Calculated properties

O interstitial in amorphous InGaZnO4, at a site where it rests at charge 0 as a peroxide ion, with O bonded to Ga at 1.98 Å, Zn at 2.23 Å, In at 2.25 Å, and O bonded to Ga at 1.97 Å, Zn at 2.43 Å, Fermi level at the conduction band minimum, against ½O2; HISS (remark: a learned potential made the glass; not checked against measurements, and a related check on crystals missed; one site in one model); formation energy (charge 0): 1.12 eV; formation energy (charge -2): -2.47 eV
polar orthorhombic Hf0.5Zr0.5O2 (space group 29) with cation-site Sc at 6.25% and compensating O vacancies on 1.56% of the O sublattice, (111) film at -1% biaxial strain, one quasi-random Hf15Zr15Sc2O63 cell, uniform polarization reversal through the tetragonal structure; r2SCAN+rVV10 (remark: not checked against measurements); switching barrier: 47.3 meV per formula unit; energy of the reversed state relative to the start, with the dopants left in place: 5.5 meV per formula unit; spontaneous polarization (half the charge switched along c): 52.0 μC/cm²; spontaneous polarization (normal to the film): 30.6 μC/cm²
amorphous Ta2O5 with 4.7×10¹⁴ OH/cm², reaction C4H12NSi* + H2 → C4H13NSi + H* at a full inhibitor layer of bis(dimethylamino)dimethylsilane (bound by SiMe2(NMe2)2 + H* → SiC4H12N* + C2H7N; 3.1 per nm²), 1.27 nm² cell; HSE06-D3(BJ)//r2SCAN+rVV10 (remark: r2SCAN+rVV10 missed its lab check on layers' densities and losses; from a constrained structure, not a true saddle; one patch of a glass that a learned potential made; the slab has a lower form); activation barrier (from the adsorbed state): 2.45 eV; transition-state energy (relative to the separated reactants): 2.41 eV
Ti at the (10-11)[1-210] symmetric tilt grain boundary of hcp Ru, one solute atom per 0.66 nm²; RPBE (remark: only its sign in r2SCAN was checked against measurements); Rice-Wang change in the work of separation per solute atom (negative if embrittling) (solute at its most stable site on either fracture surface): -0.11 eV
*CH3O → *CH3 + *O on t-MoSi2(112) (tetragonal phase, Si-terminated); harmonic transition-state theory on optB88-vdW//rev-vdW-DF2 (remark: the same calculation in rev-vdW-DF2 missed its lab check on barriers); log10 of the forward rate constant in s⁻¹ (200 °C): -5.6; log10 of the forward rate constant in s⁻¹ (300 °C): -2.2; log10 of the forward rate constant in s⁻¹ (400 °C): 0.3; log10 of the backward rate constant in s⁻¹ (300 °C, per site at unit coverages): -10.9
N_O defect in a-In-Zn-O (In/Zn = 5/1), charge 0, with N bonded to In at 2.16 Å, In at 2.18 Å, In at 2.32 Å, In at 2.33 Å; r²SCAN (remark: a learned potential made the glass); Bader charge of that N: -1.21 e
a bilayer of GaSe-type In2SSe (Se-In-In-S from the bottom) on InSe in AbbA CaaC stacking, sites lettered from the bottom, anions in capitals, strained to a common lattice; rev-vdW-DF2 with spin-orbit coupling (remark: not checked against measurements); valence band maximum relative to the vacuum above (at 0.19 of the way from Γ to K): -6.089 eV; share of the valence band maximum on layer 1 from the bottom: 49 %; share of the valence band maximum on layer 2 from the bottom: 51 %; conduction band minimum relative to the vacuum above (at Γ): -5.106 eV; share of the conduction band minimum on layer 1 from the bottom: 42 %; share of the conduction band minimum on layer 2 from the bottom: 58 %
interstitial C near the interface of SiO2 on the polar faces of 4H-SiC, 0.9 Å into the amorphous SiO2 from interface 2, the C face, (000-1), of 4H-SiC against SiO2, bonded to 2 O + 1 Si at charge +1, bonded to 2 O + 2 Si at charge -2; HSE (remark: one site in one model; one charge is only metastable; includes a wider rearrangement of the stack; the defect moves or rebonds away from this site; not converged with the cell's size; its depth differs with its charge; this method missed its lab check); transition level above valence band of 4H-SiC (-1/-2): 3.92 eV; transition level below conduction band of 4H-SiC (-1/-2): -0.79 eV; transition level above valence band of amorphous SiO2 (-1/-2): 6.23 eV; transition level below conduction band of amorphous SiO2 (-1/-2): 1.24 eV
h-BN, hafnium incorporated on the boron sublattice (Hf_B); r2SCAN+rVV10; distance from the Hf atom to its nearest neighbour, N (charge +1): 1.92 Å; displacement of the Hf atom from the lattice site (charge +1): 1.07 Å; distance from the Hf atom to its nearest neighbour, N (charge 0): 1.95 Å; displacement of the Hf atom from the lattice site (charge 0): 1.20 Å; distance from the Hf atom to its nearest neighbour, N (charge -1): 2.02 Å; displacement of the Hf atom from the lattice site (charge -1): 1.29 Å
TaN (#187), fluorine interstitial (F_i), under 1 bar of F2, if no compound forms; r2SCAN+rVV10 on rescaled r2SCAN geometries (remark: not checked against measurements); log10 of the solubility in F atoms per host atom (100 °C): -16.9; log10 of the solubility in F atoms per host atom (400 °C): -11.7; log10 of the solubility in F atoms per host atom (800 °C): -9.2
clean Mo(110), full inhibitor layer of pivalic acid (bound by tBuCOOH → C5H9O* + O* + ½ H2), 1.54 nm² cell, 2.6 molecules per nm²; r2SCAN+rVV10 (remark: the first product reacted further); mean length of the C-Mo bonds to the surface: 2.29 Å; mean length of the O-Mo bonds to the surface: 2.19 Å; mean Bader charge of a molecule's largest adsorbed fragment: -1.16 e; change in the cell's dipole moment from the uninhibited surface (positive if its positive end points outward): 0.79 e Å
HI* + O* → OH* + I* on the mixed aluminum–iridium-terminated (110) surface of IrAl; harmonic transition-state theory on optB88-vdW//rev-vdW-DF2 (remark: the same calculation in rev-vdW-DF2 missed its lab check on barriers); log10 of the forward rate constant in s⁻¹ (200 °C, per site at unit coverages): 13.0; log10 of the forward rate constant in s⁻¹ (300 °C, per site at unit coverages): 13.1; log10 of the forward rate constant in s⁻¹ (400 °C, per site at unit coverages): 13.0; log10 of the backward rate constant in s⁻¹ (300 °C, per site at unit coverages): 2.8